Calculated properties

- SiO2/Si(110) interface, added Cl atom (bonded to 1 Si at 2.03 Å; 2.4 Å into the amorphous SiO2 from the interface) at a Si dangling bond (backed by two O and one Si) with added Cl (charge 0; 1.8 Å into the amorphous SiO2 from the interface) in a stack: HSE06 (remark: one small model of the interface) ground-state IAO charge of Cl -0.28 e
- near-interface H interstitial in Al2O3/Si(001), 0.8 Å into amorphous Al2O3 from interface 2 (lower Si(001)/Al2O3 interface), bonded to 1 O at charge +1 and to 1 Si at charge -1: r2SCAN (remark: one site in one model; shallow levels aren't counted; its depth differs with its charge) Fermi-level-independent charge state within the band gap of Si -1 e
- (CH3)2NNH2 adsorbed on ethylbenzene-precovered Mo(110) (1.7 PhEt/nm²), 1.75 nm² cell, PhEt: ethylbenzene: rev-vdW-DF2 (remark: the search may have missed a lower arrangement of the layer) total net Bader charge summed over the adsorbate atoms -0.02 e, adsorption-induced work function change -0.43 eV, highest adsorbate normal-mode frequency (harmonic approximation) 3273 cm^-1
- AlN(10-10), with one NH2 on each top Al and one H on each top N, recoil ejection of Al(NH2) from the surface, kick along the outward normal to the group Al(NH2) as a whole, which has 3 Al-N bonds to the surface and whose Al lies 2.49 Å below the highest atom, 0.93 nm² cell at 0 K, one trajectory after a recoil of 17.25 eV: r²SCAN molecular dynamics PE gain (t = 62.3 fs) 11.51 eV, PE gain (t = 78.66 fs) 12.84 eV, PE gain (t = 94.94 fs) 11.83 eV
- near-interface C vacancy at nitrided SiO2 on the polar faces of 4H-SiC, 1.3 Å into the 4H-SiC from interface 1, the Si face, (0001), of 4H-SiC against nitrided SiO2, at a site bonded to 4 Si: HSE06 (remark: one site in one model) integrated spin density in charge state 0 0.00 μ_B, minimum silicon–silicon separation across the vacancy in the 0 charge state 2.51 angstrom
- reaction of Sn(CH3)Cl3 with HCl to form SnCl4 and CH4 in the gas phase: ωB97X-D3(BJ) d(Sn-C) for the reacting bond of reactant 1 2.10 angstrom, Sn-C Mayer BO (reacting bond, reactant 1) 1.08, Sn Hirshfeld charge (first reactant) 0.56 e, length of the reacting H–Cl bond in the second reactant 1.28 angstrom, MBO(H–Cl) for the reacting bond in the second reactant 0.99
- (Mg, Nb) co-doped BaTiO3 perovskite (1 Mg and 2 Nb on Ti sites per 8 f.u.), most favorable arrangement found, cell and ions relaxed, space group Cm (No. 8), referred to pseudo-cubic axes a ≤ b ≤ c: PBEsol (remark: the same calculation in r2SCAN+rVV10 missed its lab check; the cell is polar, so this may be a frozen ferroelectric's response) frequency of the a-polarised soft phonon 95 cm^-1, soft-mode frequency along the b axis 129 cm^-1, soft-mode frequency (E ∥ c) 129 cm^-1, Δε_soft/ε_ion along a 0.23, ratio of the soft-mode dielectric strength to the ionic permittivity along b 0.17, soft-mode fraction of the ionic dielectric tensor component ε_ion,cc 0.17
- thermal ALD of NiSi on Ni/Si-terminated NiSi(010) (axes b < a < c) from Ni(CH2CHCH2)2, then SiH2Cl2, doses: 10 Pa for 2 s then 100 Pa for 10 s, with 5 s purges: a mean-field microkinetic model on r²SCAN+rVV10//rev-vdW-DF2 (worse than guessing on published processes) (remark: this model missed its lab check; growth from the precursor alone may be false; the precursor already loosens a ligand as it lands; the model has no sink for the precursor's carbon, so any that stays limits growth; saturation is unsure, as dense layers rebuild the surface; unlimited, CVD-like growth from an endless supply of gas, off the film's composition, with solid C favoured) net growth per cycle (GPC) of Ni at 300 °C 9.8 atoms/nm², net growth per cycle (GPC) of Si at 300 °C 20 atoms/nm²
- indium zinc oxide (amorphous, 1 In per 3 Zn), Zn atom (bonded to 4 O; 3.38 Å from the defect) at interstitial H (charge -1; as H on metal; nearest metals Zn at 1.6 Å, In at 1.9 Å, Zn at 2.4 Å, Zn at 3.1 Å and Zn at 3.4 Å): LAK on r²SCAN geometries (remark: such values missed their lab check; a learned potential made the glass; usually not the lowest form at this charge; the sign means little, as η is near 1) QCC C_Q for Zn-67 17.5 MHz
- amorphous multicomponent oxide with In, Ga and Zn cations in a mole ratio of 3:2:1, Ga atom (bonded to 5 O; 2.61 Å from the defect) at an O vacancy holding two H (charge +2; as one H on metal and a hydroxyl; the missing O was bonded to 2 In, 1 Ga and 1 Zn; nearest metals Zn at 1.8 Å, Ga at 1.9 Å, In at 2.8 Å, In at 2.8 Å and In at 3.2 Å): LAK on r²SCAN geometries (remark: such values missed their lab check; a learned potential made the glass) nuclear quadrupole coupling constant C_Q of ⁷¹Ga 26.4 MHz
- antipolar orthorhombic (Pbca) Hf0.5Zr0.5O2 with Ba on 3.12% of the cation sites and compensating vacancies on 1.56% of the O sites, clamped to the polar phase's (001) plane at 0% biaxial strain, in its own lowest orientation, one quasi-random Zr16Hf15BaO63 cell: r²SCAN+rVV10 (remark: not checked against measurements) shortest lattice parameter of the pseudocubic cell 5.043 angstrom, intermediate pseudocubic lattice constant 5.087 angstrom, longest pseudocubic lattice constant 5.272 angstrom
- CCHCC* → CCHC* + C* step on the Si-terminated (210) surface of HfSi (axes b < c < a): harmonic transition-state theory on RPBE//rev-vdW-DF2 (remark: the surface itself rearranges) 300 °C reverse rate constant per site at unit coverages, log10(k/s⁻¹) 5.1
- TaCl5 on hydroxylated β-Ga2O3(010) (5.8 terminal and 5.8 bridging OH per nm²), non-dissociative adsorption, θ = 0.73 nm⁻²: r²SCAN+rVV10 (remark: a bond of the surface opens) min. d(Ta–O), adsorbate Ta to surface O 1.87 angstrom, minimum H-bond length, surface O-H···Cl (H···acceptor distance) 2.15 angstrom, largest change in Ta-Cl bond length on adsorption 0.184 angstrom
- α-aluminum oxide (space group R-3c, No. 167), Te-on-O substitution, spin magnetic moments of 1 and 0 μB in charge states +3 and +2, respectively, metastable in charge state +3: HISS (remark: one charge is never the lowest (negative U); such barriers missed their lab check, and real ones can be far lower) classical hole capture barrier at charge +2 from the configuration coordinate diagram 0.40 eV, ΔEb for h⁺ capture (Marcus), initial charge state +2 0.25 eV
- zinc blende Al0.67Sc0.33N with Mg on 4.17% of the cation sites and Si on 4.17% of the cation sites, stress-free, one quasi-random Al28Sc16Si2Mg2N48 cell: r2SCAN (remark: not checked against measurements) energy relative to the wurtzite phase 95.3 meV per formula unit
- diamond cubic Si (space group Fd-3m), Sn on Si's site next to interstitial Cu, charge 0, spin 1/2, about C2v symmetry, nucleus: Cu with 9 Si at 2.44 to 2.79 Å and 1 Sn at 2.77 Å, part of the defect and with the most spin: HSE06 (remark: transition-metal guests' couplings missed their lab check; probably depends on the cell's size) copper-63 hyperfine interaction along the principal axis of weakest coupling 1355 MHz, ⁶³Cu principal hyperfine coupling constant (intermediate in magnitude) 1356 MHz, ⁶³Cu hyperfine A-tensor eigenvalue with the largest absolute value 1356 MHz, A_iso^core(⁶³Cu) 9.04 MHz
- 3C-silicon carbide (space group F-43m, No. 216), Ga-on-Si substitution, 3C polytype, charge 0, spin 1/2, about C3v symmetry, nucleus: Si with 4 C at 1.88 to 1.89 Å, 3.47 Å from the atom with the most spin, mean of 3 alike: DD-PBE0 on HSE06 geometries local spin population from Voronoi analysis -0.001 electrons
- monoclinic hafnia (space group P21/c, No. 14), La-on-Hf substitution neighboring a Nb-on-Hf substitution, charge -1, spin 1/2, about C1 symmetry, nucleus: Nb with 7 O at 1.97 to 2.27 Å, part of the defect and with the most spin: PBEsol on HSE06 geometries (remark: not checked against measurements) CQ(⁹³Nb) -104 MHz
- gaseous Ni(CO)3(thf), name: tricarbonyl(tetrahydrofuran)nickel: binary-encounter-Bethe (BEB) theory on G0W0 levels//ωB97X-D3(BJ) (remark: not checked against measurements) total electron impact ionisation cross-section at 50 eV 22.9 Å², total electron impact ionisation cross-section at 70 eV 25.3 Å², total electron impact ionisation cross-section at 100 eV 25.8 Å², total electron impact ionisation cross-section at 200 eV 22.2 Å², total electron impact ionisation cross-section at 500 eV 14.1 Å², total electron impact ionisation cross-section at 1000 eV 8.87 Å²
- reaction Co(acac)3* → Co(CH3C(O)CHC(CH2)O)(acac)2* + H* on Co/Si-terminated CoSi(100) precovered with 20.5 Co per nm², 1.56 nm² cell, acac: acetylacetonate: rev-vdW-DF2 d(C–H) at the transition state for the bond being cleaved 1.48 angstrom, rigid-slab imaginary frequency at the first-order saddle point, given as a positive number 792 cm^-1, transition-state net Bader charge of the adsorbate -1.42 e, zero-point energy correction to the forward activation energy -0.10 eV
- gallium zinc oxide (amorphous, 1 Ga per 1 Zn), Zn atom (with a share of the trapped electrons; neighbours O at 1.97, 2.11 and 2.30 Å; nearest metal Ga at 2.44 Å; 2.33 Å from the defect) at interstitial H (charge -1; as a hydroxyl; nearest metals Zn at 2.2 Å, Zn at 2.3 Å, Ga at 2.4 Å, Ga at 2.5 Å and Zn at 2.6 Å): r2SCAN (remark: such values missed their lab check; a learned potential made the glass; metals trap two of the electrons; includes a lasting rearrangement of the glass) QCC C_Q for Zn-67 -28.7 MHz, EFG asymmetry parameter η 0.50
- gas-phase dissociative ionization e⁻ + ScCl2(OSiMe3) → ScCl2⁺ + OSiMe3 + 2 e⁻: PBE0-D3(BJ)//ωB97X-D3(BJ) (remark: not checked against measurements) thermodynamic energy threshold E_thr at 0 K 12.77 eV
- solid Cr(C11H14)(CO)3 (C11H14 has SMILES CC1Cc2ccccc2C1C), molecules packed in space group P212121, Z(primitive) = 4: rev-vdW-DF2 (remark: this method missed its lab check on differences between like compounds; this functional's sublimation energies depend on the pseudopotentials) vibrationless sublimation energy Δ_subE at 0 K 112.5 kJ/mol, ΔH_subl at T = 298 K 106.7 kJ/mol, energy cost of breaking up the lattice into free molecules without geometry relaxation 117.6 kJ/mol, energy change on relaxing an isolated molecule from its crystal geometry -5.1 kJ/mol
- amorphous WO3, reaction W-O + NH3 → W-NH2 + H-O of one molecule with one W-O bond, at one 1.7 Å bond picked as typical, with the attacked W bonded to 5 O, and the leaving O to 1 W, with the molecule beside it, before it reacts: r²SCAN+rVV10 (remark: a learned potential made the glass; its cells are open ones, with large voids) Bader charge on the attacked W atom 3.03 e, AIM charge on the departing oxygen atom -0.81 e, Bader effective charge of the N atom originating from the molecule -1.24 e, Bader charge of the transferred hydrogen 0.46 e